Simulation summary

H$_3$PO$_4$-assisted hydrolysis of the Si-H bond of Si(OSiH$_3$)(SiH$_3$)$_2$-H in aqueous solution (cluster model of silicon's native oxide), associative attack at 1 molar etchant, with 3 more water molecules included explicitly; ωB97M-V/C-PCM//B3LYP-D4 (remark: this method missed its lab check; the change with temperature is unreliable); log10 of the Eyring rate per bond in s⁻¹ (80 °C, 1 mol/L of etchant): -5.9; log10 of the Eyring rate per bond in s⁻¹ (160 °C, 1 mol/L of etchant): -4.4
Ga(OH)$_2$(H$_2$O)-PH$_2$ + H$_2$O$_2$ reaction in water (Ga–P bond oxidation, cluster model of GaP), 3 extra explicit H2O, [etchant] = 1 M, multistep oxidation pathway; ωB97M-V/SMD//B3LYP-D4 (remark: this method missed its lab check; probably too high, as this functional overestimates saddles with a long O-O bond; includes the metal's uptake of water; the metal may hold too few waters); Gibbs energy of the third transition state relative to the separated reactants (P-O forms, Ga-P breaks, O-O breaks and H transfer, 25 °C): 96.0 kJ/mol
amorphous Ga-Zn-O with Ga:Zn = 2:1, O atom (bonded to 2 Ga and 1 Zn; 2.92 Å from the defect) at an O vacancy holding two H (charge 0; as two H on metals; the missing O was bonded to 2 Ga and 2 Zn; nearest metals Ga at 2.2 Å, Ga at 2.4 Å, Zn at 2.5 Å, Zn at 2.6 Å and Ga at 3.6 Å); r²SCAN (remark: not checked against measurements; a learned potential made the glass; with the core hole its sign may differ); initial-state O 1s binding-energy shift (relative to its element's mean in the defect-free film): -0.76 eV; initial-state O 1s binding-energy shift (relative to the same atom without the defect): 0.28 eV
solution-phase reaction H$_2$O$_2$ + Sn(OH)$_3$(OSnF$_3$) → SnF$_3$(OOH) + Sn(OH)$_4$ (solvent: water), purely implicit solvation in pure water, undissociated molecules at 1 M; r2SCAN-D4/SMD//B3LYP-D4 (remark: checked against only a few measurements); Gibbs energy of reaction at 25 °C: 17.4 kJ/mol
anatase TiO2 with 4 Sb for Ti and 1 Ti vacancy in 12 formula units, lowest arrangement found, stress-free, space group P1; GGA-PBEsol (remark: not checked against measurements); lowest zone-center optical phonon (35-atom cell, no LO-TO splitting): 92 cm-1; highest zone-center optical phonon (35-atom cell, no LO-TO splitting): 931 cm-1
single Si adatom on a MoTe$_2$ monolayer; rev-vdW-DF2 (remark: not checked against measurements; functionals disagree on its spin); adsorption energy from the free atom (negative if bound): -1.370 eV
Hf$_{0.5}$Zr$_{0.5}$O$_2$:(Y,W) in the polar Pca2₁ phase, on 12.5% and 6.25% of cation sites respectively, σ = 0, single SQS configuration, Hf$_{13}$Zr$_{13}$Y$_4$W$_2$O$_{64}$; r2SCAN+rVV10; mean Bader charge of Zr: 2.69 e
a 6-atom Mn cluster on Mo(110), unreacted with the surface; GGA-PBEsol (remark: the same calculation in r2SCAN+rVV10 missed its lab check); energy of the heaped or upright form less the flat-lying form: 1.07 eV
HCHO* → CH$_2$* + O* on Ru(0001) precovered with 2.9 CH$_2$CHCH$_2$/nm², slab cell with a surface area of 1.02 nm²; rev-vdW-DF2; C-O distance in the transition state (breaking bond): 2.02 Å; magnitude of the transition state's imaginary frequency (rigid slab): 442 cm-1; net Bader charge on the adsorbate in the transition state: -0.93 e; zero-point correction to the forward barrier: -0.03 eV
amorphous In-Zn-O with In:Zn = 1:2, O atom (bonded to 1 In and 3 Zn; 2.78 Å from the defect) at an O vacancy holding two H (charge +2; as one H on metal and a hydroxyl; the missing O was bonded to 2 In and 2 Zn; nearest metals In at 2.1 Å, Zn at 2.1 Å, Zn at 2.4 Å, In at 2.8 Å and Zn at 3.0 Å); HSE06 on r2SCAN geometries (remark: such values missed their lab check; a learned potential made the glass); quadrupole coupling C_Q of ¹⁷O: -1.28 MHz
gas-phase dissociative electron attachment e⁻ + Sb(SiMe3)Cl2 → Sb(SiMe3)Cl + Cl⁻; B2GP-PLYP-D3(BJ)//ωB97X-D3(BJ) (remark: not checked against measurements); thermochemical threshold energy at 0 K: -0.19 eV
gaseous MnCp(CO)2(PH3)⁻, doublet, in loosely held pieces, anion of: dicarbonyl(cyclopentadienyl)(phosphine)manganese; ωB97X-D3(BJ); shortest Mn-C distance: 1.762 Å; Mn-P distance: 4.074 Å